Formula	Case	Functional	Remark	Result
gas-phase reaction e + IrO(OH)2 → Ir(OH)2 + O⁺ + 2e	-	CCSD(T)//ωB97X-D3(BJ)	not checked against measurements; includes a large, rough spin-orbit shift; a ground state's spin is unsure	Eth (thermochemical, 0 K) 18.30 eV
reaction Rh(acac)(CO)2* → Rh(acac)(CO)* + CO* on Rh(111) precovered with 10.2 O per nm²	1.57 nm² cell, acac: acetylacetonate	harmonic transition-state theory on r2SCAN+rVV10//rev-vdW-DF2	the same calculation in rev-vdW-DF2 missed its lab check on clean surfaces' barriers; any barrier to entering the layer is left out; DFT didn't follow the whole path; the slab's lower magnetic state isn't used; may be too fast, as any rise to the separated fragments isn't counted	log₁₀ of the reaction probability per gas-surface collision at 300 °C, without blocking by the layer 0.0
baddeleyite-type HfO2	O-O pair (O_i–O_i), charge -1, spin 1/2, about C1 symmetry, nucleus: O with 1 O at 1.46 Å and 3 Hf at 2.17 to 2.79 Å, part of the defect, 4.48 Å from the atom with the most spin	r2SCAN on HSE06 geometries	this charge is never the stable one; in a test radical the isotropic part was over 25% off the all-electron value	¹⁷O Fermi contact term 0.09 MHz; axial component of the ¹⁷O hyperfine tensor, (A∥ − A_iso)/2 -0.12 MHz
amorphous InGaZnO4 of low density (5.53 g/cm³)	Ga atom (bonded to 4 O; 3.89 Å from the defect) at an O vacancy holding one H (charge +1; as H on metal; the missing O was bonded to 1 In and 2 Ga; nearest metals Ga at 1.7 Å, In at 2.2 Å, Ga at 2.5 Å, Zn at 3.0 Å and Ga at 3.5 Å)	LAK on r2SCAN geometries	such values missed their lab check; a learned potential made the glass	C_Q(⁷¹Ga) -10.4 MHz